First-principles data

[r2SCAN+rVV10] a single Au adatom on Cu(110) under 1.5% of biaxial compression (remark: not checked against measurements): Ed (hopping, easiest direction) = 0.420 eV, hopping diffusion barrier E_hop along the next-easiest direction after the easiest = 1.058 eV, surface exchange barrier = 0.309 eV